Simulation summary

When Fe incorporated on the Ga sublattice next to Sc incorporated on the Ga sublattice in alpha-gallium mononitride (charge +1, spin 2, about C1 symmetry, nucleus: Ga with 4 N at 1.93 to 1.99 Å, 3.19 Å from the atom with the most spin) is calculated with DD-PBE0 on HSE06 geometries, the nuclear quadrupole coupling constant (NQCC) of gallium-69 is 15.7 MHz and the spin-up minus spin-down electron count in the atom's Voronoi cell is 0.013 electrons. We ran hybrid DFT (HSE06) on Cr incorporated on the Ti sublattice in anatase (titanium(IV) oxide) (charge +1, spin 1/2, about Cs symmetry, nucleus: O with 2 Ti at 1.93 to 1.96 Å and 1 Cr at 1.98 Å, 1.98 Å from the atom with the most spin) and found that its isotropic ¹⁷O hyperfine constant A_iso is 2.42 MHz, its ¹⁷O dipolar hyperfine coupling T (A∥ = a_iso + 2T) is 2.21 MHz, its CQ(¹⁷O) is -3.13 MHz, its EFG asymmetry (Vxx − Vyy)/Vzz is 0.28, its spin-up minus spin-down electron count in the atom's Voronoi cell is -0.013 electrons and its s-orbital spin population in the atom's PAW sphere is -0.001 electrons. We ran CCSD(T)//ωB97X-D3(BJ) on the ligand redistribution CrO2Cl2(g) + SiH2I2(g) → CrO2ClI(g) + SiH2ClI(g) (remark: not checked against measurements; its basis overbinds saddles with such heavy atoms, so the barrier is probably too low) and found that its activation enthalpy at 298 K relative to the separated reactants on the singlet surface is 88.2 kJ/mol. We ran DFT (LDA) on Ti-doped m-HfO2 (P21/c), 6.25 cat% Ti (clamped to the polar phase's (111) plane at -2% biaxial strain, in its own lowest orientation, one quasi-random Hf30Ti2O64 cell) (remark: not checked against measurements; the monoclinic phase is strongly distorted) and found that its relative energy (polar Pca2_1 film = 0) is 9.8 meV per formula unit. We ran rev-vdW-DF2 on the reaction Ru(acac)2(CO)2* → Ru(acac)2(CO)* + CO* on Ru(0001) precovered with 12.6 Si per nm² (1.59 nm² cell, acac: acetylacetonate) (remark: this method missed its lab check on clean surfaces' barriers; the surface itself rearranges; an adsorbed state may be short-lived; the layer has a lower arrangement that the search missed; the search may have missed a lower arrangement of the layer; DFT didn't follow the whole path) and found that its activation energy from the adsorbed reactant is 1.03 eV. When the band of the O-H stretch of weakly hydrogen-bonded OH bonded to Si (the higher in wavenumber of 2 such; one mode per cell) at the reacting site before the step O-SiMe3* + Sn(NMe2)4 → O-Sn(NMe2)3* + SiMe3(NMe2) (earlier: SiMe3(NMe2) binds at O-H and loses NMe2 as HNMe2) on α-cristobalite SiO2(101) with 4.9 single silanols per nm² (1.6 nm² cell) is calculated with DFT-PBEsol (remark: not checked against measurements; rough, from few k-points), the IR intensity per cell summed over both in-plane directions is 410 km/mol. We ran HISS on an O vacancy with added F near the interface of amorphous ZrO2 on amorphous Al2O3 (0.1 Å into the amorphous Al2O3 from interface 1) (remark: one site in one model; includes a wider rearrangement of the stack; a lower structure may be missing; not checked against measurements) and found that its energy required to remove the F atom to a free neutral atom at fixed defect charge +2 is 3.01 eV, its energy required to remove the F atom to a free atom, with the Fermi level at the VBM of amorphous ZrO2 is 3.65 eV and its binding energy of F relative to a free F atom (positive if bound), Fermi level at midgap of amorphous ZrO2 is 4.91 eV. We ran DFT (r2SCAN) on an extra B atom in amorphous TiSi (in one cell, at the most stable site, with nearby atoms Si 2.11, Si 2.15, Si 2.19, Ti 2.30, Ti 2.32, Si 2.37, Ti 2.39, Ti 2.47, Ti 2.77 Å away) (remark: a learned potential made the glass) and found that its atoms-in-molecules (AIM) net charge on the B atom is -1.68 e, its estimated boron partial volume v_B is 0.9 Å^3 and its maximum host-atom displacement (Si atom) is 0.19 angstrom. We ran r2SCAN+rVV10 on the etch reaction SrF2(s) + HNMe2(g) → SrF(NMe2)(g) + HF(g) of bulk SrF2 crystal [Fm-3m] and found that its overall reaction energy, normalized per atom removed is 6.32 eV. We ran PBEsol on HSE06 geometries on Zn incorporated on the Al sublattice next to Zn incorporated on the Al sublattice in wurtzite aluminium nitride [#186] (charge -1, spin 1/2, about Cs symmetry, nucleus: N with 3 Al at 1.85 to 1.88 Å and 1 Zn at 2.00 Å, 3.21 Å from the atom with the most spin, mean of 2 alike) and found that its ¹⁴N isotropic hyperfine coupling constant is 2.81 MHz, its ¹⁴N anisotropic hyperfine constant b (A∥ = a + 2b) is 3.37 MHz, its ¹⁴N nuclear quadrupole coupling constant is 1.01 MHz and its spin-up minus spin-down electron count in the atom's Voronoi cell is 0.067 electrons. We ran optB88-vdW on rev-vdW-DF2 geometries on an ordered monolayer of the carboxylic acid C7H6O2 (R-COOH → RCOO* + ½ H2, R = phenyl) on bare Re(0001) surface (5.08 molecules per nm², 2 per cell) (remark: not checked against measurements) and found that its reaction energy per molecule relative to the uncoated surface and gas-phase molecules (negative = favorable) is -2.06 eV. We ran DFT (r2SCAN) on an O atom (bonded to 3 In; to 3 In and 1 Ga without the defect; 2.35 Å from the defect) at an O vacancy (charge +2; the missing O was bonded to 4 In; nearest metals In at 2.1 Å, In at 2.2 Å, In at 2.4 Å, In at 2.6 Å and In at 3.5 Å) in amorphous In-Ga oxide (In:Ga = 3:1) (remark: such values missed their lab check; a learned potential made the glass; the structure isn't a minimum in HSE06) and found that its ¹⁷O C_Q is 3.69 MHz and its electric-field-gradient (EFG) asymmetry η is 0.44. When an isolated [2-1-10] wire in vacuum, 0.85 nm in diameter, of hexagonal IrAl3 [#194] (16 atoms per repeat, as Al12Ir4) is calculated with PBEsol on rescaled r2SCAN geometries (remark: partly reconstructed from the ideal cut), the N(EF) is 0.352 states/(eV atom). When In-Ga-Zn oxide (amorphous, 4:1:1 metal atomic ratio) (defect-free, quenched sample 7) is calculated with HSE06 ΔSCF on r2SCAN geometries (remark: such values missed their lab check; a learned potential made the glass), the shift of the mean ΔBE (O 1s − In 3d) from its value in crystalline In2O3 is -0.02 eV, the shift in mean XPS binding energy difference (O 1s − Ga 2p), referenced to crystalline β-phase Ga2O3 is -0.56 eV and the shift of the mean ΔBE (O 1s − Zn 2p) from its value in crystalline ZnO is -0.42 eV. We ran hybrid DFT (HSE06) on interstitial carbon close to the interface of SiO2 with the (1-100) face of 4H-SiC (1.0 Å into the amorphous SiO2 from interface 2, bonded to 1 C + 3 Si at charge +2, bonded to 1 C + 2 Si at charge -2) (remark: one site in one model; one charge is only metastable; not converged with the cell's size; its depth differs with its charge; this method missed its lab check; includes rebonding) and found that its vertical -2-to--1 level measured from the valence band maximum of 4H-SiC is 1.83 eV, its reorganization energy in the final charge state, q = -2 → -1 is 1.93 eV and its ΔQ (-1/-2) is 10.2 amu^½ Å. When P incorporated on the Se sublattice in sphalerite zinc monoselenide (net spin 1 μB at charge 0 and 0 μB at charge -1) is calculated with hybrid DFT (HSE06) (remark: such barriers missed their lab check, and real ones can be far lower), the classical electron capture barrier at charge 0 from the configuration coordinate diagram is 1.08 eV. When the reaction 2 MoI4(g) + (CH3)2NNH2(g) → Mo2N(s) + CH3NCH2(g) + 3/2 H2(g) + 4 I2(g) is calculated with optB88-vdW//rev-vdW-DF2 (remark: this method missed its lab check, putting depositions too far uphill), the electronic energy change of the reaction, ΔE is 1.68 eV, the reaction free energy at 200 °C with each gas at 1 bar is -0.68 eV, the reaction free energy at 300 °C with each gas at 1 bar is -1.07 eV and the reaction free energy at 400 °C with each gas at 1 bar is -1.46 eV. When the bimolecular gas-phase abstraction [Cu(dmap)2] + H → [Cu(CH3N(CH3)CH2C(CH3)O)(dmap)] + H2 (dmap: 1-dimethylamino-2-propoxide) is calculated with ωB97M-V//ωB97X-D3(BJ) (remark: spin-contaminated), the Eckart transmission coefficient for the highest-energy transition state at 100 °C is 1.1, the Eckart transmission coefficient for the highest-energy transition state at 200 °C is 1.1, the Eckart transmission coefficient for the highest-energy transition state at 300 °C is 1 and the Eckart transmission coefficient for the highest-energy transition state at 400 °C is 1. When a Si dangling-bond center (•Si≡N3) with its Si replaced by As near the interface between SiO2 and the underlying Si3N4 (6.8 Å into the amorphous Si3N4 from interface 1) is calculated with HISS (remark: one site in one model; a metastable level in HSE06; the glass itself may hold the carrier; the same calculation in HSE06 missed its lab check), the trap energy ET − EV for the +1/0 transition, with respect to the a-Si3N4 valence band is 0.55 eV. We ran TASK on r2SCAN geometries on AlN (space group P63mc) doped with 1.3×10²¹ cm⁻³ Ga (2.78% of the Al sublattice) (periodic array of neutral dopants, at the undoped r2SCAN lattice, no spin-orbit coupling) (remark: not checked against measurements) and found that its v_doped/v_undoped (conduction band velocity, supercell folding corrected, at the filling level for one electron per dopant) is 0.98, its retained spectral weight (unfolded conduction band, at the level for 1 electron/dopant) is 91 %, its Ga-derived fraction of the conduction band (CB) at the nominal Fermi level for one electron per impurity is 8.8 % and its projected weight of the undoped conduction band on the atom to be replaced, at the level one electron per dopant would reach is 1.8 %. We ran harmonic transition-state theory on RPBE//rev-vdW-DF2 on the reaction MoH2Cp2* → MoHCp2* + H* on Mo(110) precovered with 10.3 CO per nm² (1.75 nm² cell) (remark: an adsorbate's ring lies on the surface, and has nearly left its metal; an adsorbed state may be short-lived; may be too fast, as any rise to the separated fragments isn't counted; the reactant is unbound in this method, so this means little) and found that its base-10 logarithm of the forward reaction rate constant in s⁻¹ at 200 °C is 5.9, its base-10 logarithm of the forward reaction rate constant in s⁻¹ at 300 °C is 7.0 and its base-10 logarithm of the forward reaction rate constant in s⁻¹ at 400 °C is 7.8. When O absorbed interstitially just beneath the NiSi(010) surface with Ni/Si termination (axes b < a < c, 1.7 O atoms/nm², most stable site up to 2.15 Å deep) is calculated with rev-vdW-DF2, the ν_min(O) (lowest of 3 modes, fixed host) is 368 1/cm, the O vibrational frequency (second highest of three modes, frozen lattice) is 405 1/cm and the frozen-host frequency of the hardest of the three vibrational modes of the oxygen atom is 514 1/cm. When C incorporated on the Ga sublattice in luzonite AlGa3As4 [#215] (an ordered alloy, in the growth that favours it most, with chemical potentials relative to the elements of 0 eV for C and -0.9 eV for Ga) is calculated with r2SCAN with HSE06 band edges (remark: not checked against measurements), the charge-state +1 formation energy (EF at the VB maximum) is 3.24 eV, the charge-state 0 formation energy (EF at the VB maximum) is 4.30 eV, the charge-state -1 formation energy (EF at the VB maximum) is 5.67 eV and the midgap formation energy is 4.08 eV. We ran DFT (r2SCAN) on an O atom (bonded to 3 In and 1 Zn; 3.37 Å from the defect) at an O vacancy (charge +2; the missing O was bonded to 3 In and 1 Zn; nearest metals Zn at 2.1 Å, In at 2.3 Å, In at 2.4 Å, In at 2.6 Å and Ga at 3.8 Å) in In-Ga-Zn oxide (amorphous, 3:1:1 metal atomic ratio) (remark: such values missed their lab check; a learned potential made the glass) and found that its ¹⁷O C_Q is -2.12 MHz and its electric-field-gradient (EFG) asymmetry η is 0.73.